First-principles data

When MgZr3Ti2 (P4/mmm, #123) is calculated with DFT-PBEsol, the DOS within ~0.4 eV of EF is 1.102 states/eV per atom.
When a neutral S vacancy (3-fold site) in Rb2CaZn2S4 (C2/m) (36-atom cell) is calculated with DD-RSH-CAM, the calculated width of the largest electronic gap close to EF is 3.417 eV and the calculated E_gap (HOMO-LUMO) is 3.417 eV.
When BaSrAgB2S6 (Cm, #8) is calculated with WC (remark: doubtful: the cell and its end members may not have kept one structure), the excess enthalpy over a mechanical mixture of C2/m Ba2AgB2S6 and C2/m Sr2AgB2S6 is 2.063 meV per atom.
When K2HgSnSe4 (I-42m, #121) is calculated with DFT (r2SCAN), the formation energy from the elements is -0.87 eV atom⁻¹.